{"compound": "tetragonal CaNiIn5 (100) surface", "space_group": "P4/mmm", "system": "top layer a half layer of In, then CaNiIn2", "method": "r2SCAN", "vertical relaxation of surface indium (negative towards the centre of the slab) [Å]": -0.09}
{"compound": "ilmenite-type MnGeO3", "space_group": "R-3", "system": "(01-12) surface, ending in O over O and Mn", "method": "r²SCAN+U", "vertical relaxation of surface oxygen (negative towards the centre of the slab) [Å]": -0.04}
{"compound": "strontium sulfoapatite (Sr10(PO4)6S)", "system": "(01-11) surface, top layer O, then Sr and O", "method": "r2SCAN", "vertical relaxation of surface oxygen (negative towards the centre of the slab) [Å]": -0.07}
{"compound": "tetragonal Ba2PdGa10 (100) surface", "space_group": "I4/mmm", "system": "top layer Ba2PdGa10, then Ba2PdGa10", "method": "r2SCAN", "vertical relaxation of surface palladium (negative towards the centre of the slab) [Å]": -0.17, "vertical relaxation of surface barium (negative towards the centre of the slab) [Å]": 0.13}
{"compound": "hexagonal BaAuP (0001) surface", "space_group": "P63/mmc", "system": "top layer a half layer of Ba, then AuP", "method": "r²SCAN+rVV10", "vertical relaxation of surface barium (negative towards the centre of the slab) [Å]": -0.34}
{"compound": "BaAu2SbAs", "space_group": "P21/m", "system": "(010) surface, ending in BaAu2SbAs over BaAu2SbAs", "method": "r²SCAN+rVV10", "vertical relaxation of surface barium (negative towards the centre of the slab) [Å]": -0.07, "vertical relaxation of surface gold (negative towards the centre of the slab) [Å]": -0.13, "vertical relaxation of surface antimony (negative towards the centre of the slab) [Å]": 0.20, "vertical relaxation of surface arsenic (negative towards the centre of the slab) [Å]": 0.09}
{"compound": "Pb3(PO4)2", "space_group": "C2/c", "system": "(100) surface, ending in half a plane of Pb over O", "method": "r2SCAN", "vertical relaxation of surface lead (negative towards the centre of the slab) [Å]": -0.44}
{"compound": "tetragonal Co4Ni (121) surface", "space_group": "I4/m", "system": "top layer Co4Ni, then Co4Ni", "method": "r2SCAN", "vertical relaxation of surface cobalt (negative towards the centre of the slab) [Å]": -0.06, "vertical relaxation of surface nickel (negative towards the centre of the slab) [Å]": -0.01}
{"compound": "CsV(SO4)2", "space_group": "P-3", "system": "(0001) surface, ending in half a plane of Cs over O", "method": "r²SCAN+U", "vertical relaxation of surface cesium (negative towards the centre of the slab) [Å]": -0.46}
{"compound": "monoclinic BaY4Si5O17 (010) surface", "space_group": "P21/m", "system": "top layer a half layer of O, then O and Y", "method": "r2SCAN", "vertical relaxation of surface oxygen (negative towards the centre of the slab) [Å]": -1.03}
{"compound": "triclinic Sm(NH2SO3)3·2H2O (01-1) surface", "space_group": "P-1", "system": "top layer O (out of HO), then H, H (out of HO) and O", "method": "r²SCAN+rVV10", "vertical relaxation of surface oxygen (negative towards the centre of the slab) [Å]": 0.02}
{"compound": "MgZr3N4", "space_group": "I4/mmm", "system": "(100) surface, ending in MgZr3N4 over MgZr3N4", "method": "r2SCAN", "vertical relaxation of surface zirconium (negative towards the centre of the slab) [Å]": -0.11, "vertical relaxation of surface nitrogen (negative towards the centre of the slab) [Å]": 0.00, "vertical relaxation of surface magnesium (negative towards the centre of the slab) [Å]": -0.05}
{"compound": "orthorhombic perovskite BaTiO3 (010) surface", "system": "top layer a half layer of O, then BaTiO", "method": "r2SCAN", "vertical relaxation of surface oxygen (negative towards the centre of the slab) [Å]": -0.24}
{"compound": "PdCu3N", "space_group": "Pm-3m", "system": "(111) surface, ending in half a plane of N over PdCu3", "method": "r2SCAN", "vertical relaxation of surface nitrogen (negative towards the centre of the slab) [Å]": -0.26}
{"compound": "monoclinic Sc2NiSi2 (001) surface", "space_group": "C2/m", "system": "top layer Sc, then Si", "method": "r2SCAN", "vertical relaxation of surface scandium (negative towards the centre of the slab) [Å]": -0.04}
{"compound": "monoclinic BaSc2Si3O10 (100) surface", "space_group": "P21/m", "system": "top layer 2 O, then O", "method": "r2SCAN", "vertical relaxation of surface oxygen (negative towards the centre of the slab) [Å]": -0.02}
{"compound": "SrAg2Al5", "space_group": "Immm", "system": "(011) surface, ending in half a plane of Sr over Al", "method": "r2SCAN", "vertical relaxation of surface strontium (negative towards the centre of the slab) [Å]": -0.21}
{"compound": "MoO3", "space_group": "Pna21", "system": "(100) surface, ending in O over half a plane of O and Mo", "method": "r2SCAN", "vertical relaxation of surface oxygen (negative towards the centre of the slab) [Å]": 0.14}
{"compound": "tetragonal KPdPS4 (112) surface", "space_group": "P42/mnm", "system": "top layer S, then a half layer of P and 2 S", "method": "r²SCAN+rVV10", "vertical relaxation of surface sulfur (negative towards the centre of the slab) [Å]": -0.09}
{"compound": "rhombohedral IrF3 (10-10) surface", "space_group": "R-3c", "system": "top layer IrF3, then IrF3", "method": "r2SCAN", "vertical relaxation of surface iridium (negative towards the centre of the slab) [Å]": -0.05}
{"compound": "orthorhombic SrCaZnSbAs (100) surface", "space_group": "Cmc21", "system": "top layer SrCaZnSbAs, then SrCaZnSbAs", "method": "r²SCAN+rVV10", "vertical relaxation of surface antimony (negative towards the centre of the slab) [Å]": 0.14, "vertical relaxation of surface zinc (negative towards the centre of the slab) [Å]": -0.26, "vertical relaxation of surface strontium (negative towards the centre of the slab) [Å]": -0.04, "vertical relaxation of surface arsenic (negative towards the centre of the slab) [Å]": 0.04, "vertical relaxation of surface calcium (negative towards the centre of the slab) [Å]": -0.11}
{"compound": "rhombohedral Zr3Ru4Sb (01-12) surface", "space_group": "R-3m", "system": "top layer a half layer of Zr, then 2 Ru", "method": "r2SCAN", "vertical relaxation of surface zirconium (negative towards the centre of the slab) [Å]": -0.21}
{"compound": "CrB-type CaSi (001) surface", "space_group": "Cmcm", "system": "top layer a half layer of CaSi, then CaSi", "method": "r2SCAN", "vertical relaxation of surface calcium (negative towards the centre of the slab) [Å]": 0.04, "vertical relaxation of surface silicon (negative towards the centre of the slab) [Å]": -0.04}
{"compound": "Hf2Ni3Rh3", "space_group": "Pmmm", "system": "(112) surface, ending in Hf2Ni3Rh3 over Hf2Ni3Rh3", "method": "r2SCAN", "vertical relaxation of surface nickel (negative towards the centre of the slab) [Å]": -0.11, "vertical relaxation of surface hafnium (negative towards the centre of the slab) [Å]": -0.06, "vertical relaxation of surface rhodium (negative towards the centre of the slab) [Å]": -0.03}
{"compound": "tetragonal LuPd2Si2 (001) surface", "space_group": "I4/mmm", "system": "top layer a half layer of Lu, then Si", "method": "r2SCAN", "vertical relaxation of surface lutetium (negative towards the centre of the slab) [Å]": -0.37}
{"compound": "tetragonal Ba3ZnON2 (110) surface", "space_group": "P4/mmm", "system": "top layer Ba3ZnON2, then Ba3ZnON2", "method": "r2SCAN", "vertical relaxation of surface barium (negative towards the centre of the slab) [Å]": -0.05, "vertical relaxation of surface oxygen (negative towards the centre of the slab) [Å]": -0.32, "vertical relaxation of surface zinc (negative towards the centre of the slab) [Å]": 0.01, "vertical relaxation of surface nitrogen (negative towards the centre of the slab) [Å]": -0.11}
{"compound": "HP2-SiS2 (10-1) surface", "system": "top layer Si, then 4 S", "method": "r2SCAN", "vertical relaxation of surface silicon (negative towards the centre of the slab) [Å]": -0.74}
{"compound": "tetragonal ScPd5S (001) surface", "space_group": "P4/mmm", "system": "top layer a half layer of S, then 2 Pd", "method": "r2SCAN", "vertical relaxation of surface sulfur (negative towards the centre of the slab) [Å]": -0.32}
{"compound": "triclinic Sb2S3 (010) surface", "space_group": "P-1", "system": "top layer S, then S and Sb", "method": "r²SCAN+rVV10", "vertical relaxation of surface sulfur (negative towards the centre of the slab) [Å]": 0.45}
{"compound": "PF5", "space_group": "I4/m", "system": "(100) surface, ending in half a plane of F over F", "method": "r²SCAN+rVV10", "vertical relaxation of surface fluorine (negative towards the centre of the slab) [Å]": 0.03}
{"compound": "Sr2RhSbO6", "space_group": "P21/c", "system": "(10-1) surface, ending in 2 O over O", "method": "r2SCAN", "vertical relaxation of surface oxygen (negative towards the centre of the slab) [Å]": -0.16}
{"compound": "monoclinic Rb2PuO2Cl4 (100) surface", "space_group": "C2/m", "system": "top layer Rb, then O", "method": "r²SCAN+rVV10", "vertical relaxation of surface rubidium (negative towards the centre of the slab) [Å]": -0.19}